Simulation summary

## LaAcP2 [R-3m]
r²SCAN results
density: 5.99 g/cm³
energy above competing phases: 8 meV/atom
cohesive energy: 5.34 eV/atom

## MgB$_2$C$_2$ [Pnnm, No. 58]
r²SCAN results
shear modulus: 127 GPa
Young's modulus: 296 GPa

## Mg$_3$CuAu$_9$Zn$_7$ [Pmmm, No. 47]
r²SCAN results
density: 12.41 g/cm³
energy above competing phases: 12 meV/atom
cohesive energy: 2.83 eV/atom
states at Fermi level: 0.23 per eV per atom

## tungsten trioxide [P2/c, No. 13]
r2SCAN+U results
bulk modulus: 134 GPa
measured: WO3 (P21/c): bulk modulus = 27 GPa

## Li$_3$La$_5$Bi$_3$FeV$_4$O$_{24}$ [P1, No. 1]
HSE results
remark: the magnetic order is undecided
largest atomic moment: 3.93 μB
magnetisation: 0.00 T
lead of parallel spins over the best other order: -49 meV per magnetic atom

## Rb2BeSe2 [Ibam]
HSE results
calculated band gap: 3.5 eV

## Sr2ZnO3 [Immm], (411) surface
r²SCAN results
surface energy: 1.0 J/m²

## BiMnSbS4 [P21]
r2SCAN+rVV10 results
net moment: 0.0 μB per atom

## Sr2CuNi2GaTe2O12 [P-1]
r2SCAN+U results
energy of formation: -1.8 eV per atom

## Ga$_2$Se$_5$ [C2, No. 5]
r2SCAN+rVV10 results
net moment: 0.0 μB per atom

## Ni$_6$V$_2$O$_9$ [C2/m, No. 12]
HSE results
calculated least direct gap: 3.16 eV
density: 6.06 g/cm³
energy above competing phases: 27 meV/atom

## CdIn$_2$GeP$_4$ [I$\bar{4}$, No. 82], (121) slab
r2SCAN+rVV10 results
surface energy: 0.9 J/m²